First-principles data

DFT-r2SCAN run on TiNb2CN2 (space group I4/mmm) finished: formation energy = -1.2 eV/atom
DFT-HSE06 run on LuTaO4 (space group Cmc21) finished: frequency of the lowest Γ-point optical mode (negative values denote imaginary frequencies) = 70.00 cm^-1